{"compound": "CdZnP2O6", "space_group": "R3, rhombohedral", "method": "PBE+D3", "remark": "doubtful: the cell and its end members may not have kept one structure", "alloy formation enthalpy from the R3 parent compounds CdPO3 and ZnPO3 [meV per atom]": 10.57}